Relaxed structures from a DFT study of the aqueous cleavage of the Si-C bond of Si(OH)F2-CH3 (a cluster model of a low-k organosilicate) by H3PO4; 3 further explicit waters

They can include metastable forms and fragments. Learned potentials proposed many of the starting structures.

The reactants' complex (1 C, 2 F, 13 H, 8 O, 1 P and 1 Si atoms, singlet), relaxed in B3LYP-D4 in a continuum of water:
26
pbc="F F F"
O -0.852 1.285 -0.983
Si -2.233 0.479 -1.235
F -1.883 -0.942 -1.916
F -2.994 1.257 -2.424
C -3.323 0.249 0.213
O -0.076 -1.28 1.266
P 0.526 -0.029 1.983
O 2.081 -0.17 2.005
O 0.054 -0.153 3.486
O 0.045 1.274 1.443
O 1.143 -2.121 -0.809
O 3.339 0.747 -0.007
O 1.531 0.302 -1.985
H -0.495 1.327 -0.037
H -3.608 1.227 0.632
H -4.237 -0.293 -0.076
H -2.8 -0.327 0.991
H 0.41 -1.626 0.423
H 0.674 0.74 -1.774
H 0.285 -0.986 3.936
H 0.574 -2.695 -1.344
H 1.303 -1.314 -1.361
H 2.728 0.667 -0.783
H 3.519 1.695 0.088
H 1.701 0.467 -2.925
H 2.59 0.22 1.192

The products' complex (1 C, 2 F, 13 H, 8 O, 1 P and 1 Si atoms, singlet), relaxed in B3LYP-D4 in a continuum of water:
26
pbc="F F F"
O -0.479 -1.238 -0.723
Si -0.7 -1.617 0.813
F -2.236 -1.921 1.082
F 0.09 -2.946 1.2
C -3.12 1.232 0.137
O 0.459 1.914 1.456
P 0.849 0.612 2.234
O -0.291 -0.45 1.857
O 2.172 0.034 1.65
O 0.892 0.822 3.69
O 1.68 -2.006 -1.999
O 0.148 1.54 -1.114
O 2.659 0.335 -0.814
H 0.318 -1.572 -1.24
H -2.33 1.255 0.899
H -4.054 0.863 0.586
H -3.275 2.248 -0.255
H 0.316 1.827 0.457
H 2.457 -0.518 -1.258
H -0.309 0.678 -1.183
H -2.819 0.567 -0.684
H 1.622 -2.035 -2.968
H -0.377 2.174 -1.627
H 1.926 0.923 -1.096
H 2.026 -2.874 -1.733
H 2.377 0.154 0.632

An intermediate (1 C, 2 F, 13 H, 8 O, 1 P and 1 Si atoms, singlet), relaxed in B3LYP-D4 in a continuum of water:
26
pbc="F F F"
O 1.393 0.076 -1.134
Si -0.166 0.572 -1.567
F 0.329 0.859 -3.166
F -0.505 2.179 -1.386
C -1.539 -0.61 -1.959
O -0.317 -0.573 2.615
P 0.067 0.546 1.629
O 1.629 0.56 1.427
O -0.351 1.84 2.371
O -0.59 0.393 0.272
O 0.116 -2.917 1.878
O -0.458 3.873 0.837
O 1.595 -2.631 -0.335
H 2.053 0.164 -1.84
H -1.667 -0.763 -3.04
H -2.486 -0.243 -1.534
H -1.331 -1.582 -1.485
H -0.141 -1.572 2.304
H 1.846 0.382 0.467
H -0.395 2.693 1.79
H 0.64 -2.853 1.029
H -0.717 -3.353 1.641
H -0.533 3.434 -0.033
H -1.28 4.379 0.942
H 1.531 -1.698 -0.634
H 1.278 -3.157 -1.086
